DFT results

Task: estimate the DFT (LDA) result for P substituting for Te in Ir2AuTe4 in Fd-3m (1 in 32).
Answer: density of states within about 0.4 eV of the Fermi level 0.403 states/eV per atom

Q: What does hybrid DFT (HSE06) give for the (112̄0) ZnAlPS surface in R3m (9.6 Å thick)?
A: The surface energy is 0.7 J/m².

Task: estimate the DFT (r2SCAN) result for TiPd2 in I4/mmm.
Answer: volume 15 Å³ per atom

Q: What does DFT (LDA) give for the As_{Se} defect in Mg₃CdSe₄ in P4̄3m (1 of 16 replaced) (remark: doubtful: it includes the strain energy of another functional's geometry)?
A: The substitution energy is 2.7 eV.

Task: estimate the DFT-PBEsol result for the V_{Hf}⁰ defect in Mg₂HfSnO₆ in R3 (supercell of 40 atoms).
Answer: computed widest gap near the Fermi level 3.195 eV and computed gap between filled and empty levels 0.000 eV

Q: What does DFT (LDA) give for the (010) surface of RbAu2PSe4 in I222 (16.0 Å film)?
A: The electron affinity is 3.9 eV.

Task: estimate the DFT-PBEsol result for Al₄P₂AsSb in Amm2.
Answer: computed widest gap near the Fermi level 0.361 eV and computed gap between filled and empty levels 0.361 eV

Q: What does DFT (r2SCAN) give for the K_{Sr} defect in SrCa₇ in Fm3̄m (1 of 4 replaced)?
A: The lattice constant a is 11.29 Å, the mean distance from the doped site to its 12 nearest neighbours is 4.021 Å and the change in volume per atom is 0.397 %.

Q: What does HISS give for the Au_{Pd} defect (site 1 of 3) in La₂Pd₄As₃P in P4̄m2 (1 of 16 replaced)?
A: The density of states within about 0.4 eV of the Fermi level is 0.253 states/eV per atom.

Task: estimate the r2SCAN+rVV10 result for the W_{Te}⁰ defect (site 4 of 4) in Nb₂WSe₂Te₄ in P3m1 (pure-element reservoirs, 36-atom supercell).
Answer: defect formation energy 3.6 eV

Task: estimate the hybrid DFT (HSE06) result for the (110) CaLa₄Zn₅ surface in P4/mmm (10.4 Å thick).
Answer: density of states within about 0.2 eV of the Fermi level 0.589 states/eV per atom

Q: What does DFT-PBEsol give for a neutral In vacancy in InGaAl2N4 in I-42m (40-atom cell)?
A: The net spin moment of the cell is 3 μB and the largest spin moment on one atom is 0.481 μB.

Q: What does vdW-DF-cx give for the (111) manganese diantimonide surface in Pa3̄ (11.2 Å thick)?
A: The work function is 4.4 eV.

Q: What does HISS give for a neutral Ba vacancy in Ba2Sr7 in P-3m1 (36-atom cell)?
A: The density of states within about 0.4 eV of the Fermi level is 1.291 states/eV per atom.

Q: What does r2SCAN+SOC give for the Fe_{Pt} defect in 1T-platinum disulphide in P3̄m1 (11.1% Fe doping) (remark: doubtful: the moment doesn't fit the electron count, so bands are partly filled on this k-mesh)?
A: The net spin moment of the cell is 1.476 μB, the largest spin moment on one atom is 1.421 μB and the largest orbital moment on one atom, in size is 0.071 μB.

Task: estimate the HSE12 result for a sheet of AuCoF6 in P-1 (2 layers).
Answer: net moment 0.5 μB per atom